Simulation summary

Within ωB97M-V//ωB97X-D3(BJ), the formation of the CBrI2⁺/F⁻ ion pair in electron collisions with free CFBrI2 molecules (remark: not checked against measurements) is found to have a thermochemical threshold energy at 0 K of 8.62 eV.
Within r²SCAN, zinc at the coincidence-lattice interface of molybdenum (110) with the aluminum-terminated (0001) face of α-phase Al2O3 (substituting on the most compressed Mo site, one solute atom per 0.77 nm², matched at 11:4 surface cells, rotated by 7.1°, Al2O3 strained by 2.4% and -3.9%) (remark: not checked against measurements; an idealized interface, with no sites tried inside the Al2O3; the cell's two interfaces act on each other across the thin layer) is found to have a segregation energy from a substitutional site in bulk Mo (negative if bound) of -0.43 eV.
Within DD-PBE0, H_i in amorphous InGaZnO4 generated with a cooling rate of 3 K/ps (remark: a learned potential made the glass; not checked against measurements; some of its traps are shallow in r2SCAN, and may ionise in a larger cell) is found to have a standard deviation over samples of the transition level (+1/-1, between each charge's most stable site) of 0.11 eV.
Cu on In's site in bixbyite In2O3 (Ia-3) (charge -1, spin 1/2, on the In site with 6 O at a mean 2.19 Å, about C2 symmetry, nucleus: O with 3 In at 2.13 to 2.18 Å and 1 Cu at 2.17 Å, 2.17 Å from the atom with the most spin, mean of 2 alike) was studied in HSE06, where its net p spin on the atom (in its PAW sphere) equals 0.041 electrons.
Within r2SCAN + T-matrix and Boltzmann transport, Zr on C's site in 4H-SiC (P63mc) (4H polytype, quasi-cubic (k) C site, charge +2, Zr relaxed off the site, no free-carrier scattering, 1e20 defects/cm³, averaged over directions) (remark: this method missed its lab check on dopants that give free carriers) is found to have a lattice thermal conductivity at 300 K (with only the defect's mass change) of 177 W/(m K).
Within r2SCAN+rVV10, one Cs atom on a free-standing 1H-WS2 monolayer with an S tetravacancy, two adjacent sites vacant in both the top and bottom faces (remark: not checked against measurements) is found to have a barrier to pass through the sheet from where it lands of 7.09 eV.
a Si DB backed by three O atoms near the Si0.5Ge0.5(001)/SiO2 interface, Si0.5Ge0.5 strained to Si (3.6 Å into the amorphous SiO2 from interface 2, total charge 0, reaction: Si• + HF → Si-F + H) was studied in r2SCAN + harmonic transition-state theory (remark: one path at one site in one model; the released atom ends up bonded, not free; more than one step, with one saddle converged; only H's modes are counted; no tunnelling; not checked against measurements), where its kinetic isotope effect on the forward rate, hydrogen over deuterium (at 125 °C) equals 4.7 and its kinetic isotope effect on the forward rate, hydrogen over deuterium (at 400 °C) equals 2.6.
The reaction OH* + H2 → H* + H2O on a-MoO3 with 4.1 OH/nm² (Mo native oxide model) (1.46 nm² surface unit cell, gas-phase pressure of 10 Pa) was studied in transition-state theory on r2SCAN+rVV10 (remark: this method missed its lab check on barriers; a higher saddle may lie on the way; a lower path may exist; one patch of a glass that a learned potential made; other bonds change too), where its log10 of the net rate per site in s⁻¹, ignoring competing reactions (150 °C) equals -17.2, its log10 of the net rate per site in s⁻¹, ignoring competing reactions (250 °C) equals -12.6, its log10 of the net rate per site in s⁻¹, ignoring competing reactions (350 °C) equals -9.6 and its log10 of the net rate per site in s⁻¹, ignoring competing reactions (450 °C) equals -7.4.
interstitial H in the W(110) subsurface (most stable subsurface site within 2.15 Å of the surface, 1.8 H per nm²) was studied in rev-vdW-DF2, where its vibrational frequency of H in the fixed host (lowest of three modes) equals 1048 cm⁻¹, its vibrational frequency of H in the fixed host (middle of three modes) equals 1427 cm⁻¹ and its vibrational frequency of H in the fixed host (highest of three modes) equals 1521 cm⁻¹.
Within RPBE//rev-vdW-DF2, CuH* + * → Cu* + H* on Al-terminated θ-CuAl2(001), with * a surface site (remark: the surface itself rearranges) is found to have an activation barrier from the adsorbed reactant of 0.48 eV.
gaseous SnCl3(NHtBu) (name: (tert-butylamido)trichlorotin) was studied in binary-encounter-Bethe (BEB) theory on Hartree-Fock orbitals with an ωB97M-V threshold (remark: not checked against measurements), where its electron-impact ionization rate coefficient (Maxwellian electrons, kT = 2 eV) equals 3.5e-16 m³/s, its electron-impact ionization rate coefficient (Maxwellian electrons, kT = 3 eV) equals 3.4e-15 m³/s, its electron-impact ionization rate coefficient (Maxwellian electrons, kT = 5 eV) equals 2.6e-14 m³/s and its electron-impact ionization rate coefficient (Maxwellian electrons, kT = 10 eV) equals 1.5e-13 m³/s.
interstitially incorporated B in amorphous Ti42C17N41 (seeded in the largest open-volume sites and relaxed, site-averaged) was studied in r²SCAN (remark: a learned potential made the glass), where its Bader charge of B (at rest) equals 1.96 e, its Bader volume of B (at rest) equals 3.2 Å³, its magnetic moment of B (at rest) equals 0.0 μB and its distance from B to its nearest atom (at rest) equals 1.46 Å.